cubic BN (F-43m) with Mg on 1.56% of the B sites (1.3×10²¹ cm⁻³), periodic array of neutral dopants, at the undoped r2SCAN lattice, no spin-orbit coupling | HSE06 on r2SCAN geometries (remark: not checked against measurements; unreliable, as the coarse k-mesh may polarize the carriers falsely; its carriers are neither clearly free nor bound) | energy of the minority-spin conduction band edge relative to the majority-spin edge: 0.003 eV
SiI₃ surface species on NiSi(010) with Ni and Si in the outermost layer (axis lengths b < a < c) | rev-vdW-DF2 (remark: an adsorbate has partly split; some starts fell apart, so it may be short-lived) | q_ads (Bader): -0.46 e | work function change upon adsorption at one adsorbate per 1.16 nm²: -0.18 eV | top harmonic vibrational frequency of the adsorbed species: 265 cm-1
SiHCl₃ adsorbed on the Mo-precovered (19.4 nm⁻²), Si-terminated (112) surface of tetragonal MoSi₂, slab area 1.24 × 10⁻¹⁴ cm² per cell | RPBE//rev-vdW-DF2 (remark: the same calculation in rev-vdW-DF2 missed its lab check on clean surfaces; an adsorbed state may be short-lived; it may split as it lands; it binds differently on the clean surface) | shift in adsorption energy vs. the clean surface (positive if weaker): -0.43 eV
FeSi-type RuSi [P213], interstitial Pd | DD-RSH-CAM (remark: an unsure finite-size correction; a lower state may be missing; may be too deep; this method missed its lab check on levels) | E_ZPL (electron capture, initial charge 0): 0.26 eV
rutile (TiO₂), Ir substituting for Ti, charge -1, atom: Ti with 6 O at 1.90 to 2.00 Å, 2.9 Å from the defect | r2SCAN ΔSCF (remark: such values missed their lab check, which had only other elements; less sure, as charge may have moved towards the hole) | Ti 2p binding energy shift with respect to the pristine bulk: -0.51 eV | ΔEB(Ti 2p) due to final-state effects (vs. the pristine host): -0.34 eV
the aqueous cleavage of the Si-N bond of Si(OH)3-NHSiH3 (a cluster model of silicon nitride) by water, 2 further explicit waters, in pure water, associative path | ωB97M-V/SMD//B3LYP-D4 (remark: this method missed its lab check) | electronic energy of the reactant complex relative to the isolated reactants: -43.6 kJ mol⁻¹ | ΔE_elec of TS1 (Si–O formation, 2 H transfers) vs. separated reactants: 38.8 kJ mol⁻¹ | adduct-intermediate electronic energy measured from the reactants at infinite separation: -44.9 kJ mol⁻¹ | second-step (Si–N bond scission) transition-state electronic energy relative to the reactants at infinite separation: -37.4 kJ mol⁻¹ | ΔE_elec of the product complex vs. separated reactants: -70.0 kJ mol⁻¹
AbC/AbC-stacked ZrSSe over PtSe₂ (Se, Zr and S planes from the bottom up), anion positions in capital letters, lowest plane first, strained to remove the lattice mismatch | HSE06 on r2SCAN+rVV10 geometries (remark: not checked against measurements) | valence band maximum with respect to the top-side vacuum level, at 0.24 of the Γ→K distance: -6.004 eV | layer-resolved VBM weight (layer 1, numbered bottom to top): 79 % | layer-resolved VBM weight (layer 2, numbered bottom to top): 21 % | CB edge position (M point) vs. top vacuum level: -5.019 eV | projected weight of the lowest-energy conduction band state on layer 1 from the bottom: 1 % | projected weight of the lowest-energy conduction band state on layer 2 from the bottom: 99 %
2×1-reconstructed Si₀.₅Ge₀.₅(100) with one H on each dimer atom, modified by H-to-F replacement at 4.9 per nm², recoil ejection of SiF2 from the surface, SiF₂ recoiling as a unit along the outward normal, bound to the surface by 2 Si–Si bonds, its Si initially 3.01 Å below the uppermost atom, 1.22 nm² supercell at 0 K | r²SCAN (remark: not checked against measurements) | unrelaxed removal energy of neutral SiF₂ (all atoms fixed): 3.72 eV
layered hexagonal (held flat) GaN with Ca on 16.7% of the cation sites and Zr on 16.7% of the cation sites, clamped to the wurtzite phase's (0001) plane at -2% biaxial strain, one quasi-random Ga32Ca8Zr8N48 cell | r²SCAN (remark: not checked against measurements) | ΔE relative to the wurtzite film: 396.1 meV per formula unit
(101)-oriented alpha-cristobalite SiO₂ with 4.9 Q3 Si-OH surface sites per nm², band of the antisymmetric N-H stretch of NH2 bonded to N and Ru (one mode per cell) at the reacting site after the step O-Ru(EtCp)* + N2H4 → O-Ru(NHNH2)* + EtCpH (earlier: Ru(EtCp)(dmpd) binds at O-H and loses dmpd as Hdmpd; dmpd = 2,4-dimethylpentadienyl), computational cell 1.6 nm² in area | r2SCAN+rVV10 (remark: not checked against measurements; the product may have lower forms) | integrated IR absorption intensity per cell, polarised along the surface normal: 11 km/mol
bare (100) face of MgO, C atom (in CH3; bonded to 3 H, and to Mg of the surface) of the adsorbed product of the step AlMe3 → AlMe2* + Me*, at a coverage of 0.71/nm² | r2SCAN on r2SCAN+rVV10 geometries (remark: the product may have lower forms) | Bader charge on C in the ground state: -0.49 e | QTAIM charge of C in the presence of the core hole, including the hole's charge: -1.23 e | Bader electrons gained by the adsorbate upon core-hole creation (overestimates the charge transfer): 0.15
CaF₂ [Fm3̄m], Ca-site vacancy, μ_tot(q = +1) = 1 μB, μ_tot(q = 0) = 0 μB | HISS | offset ΔQ of the potential energy curve minima for charge states +1 and 0: 4.99 amu^½ Å | ΔR_max between charge states +1 and 0: 0.86 angstrom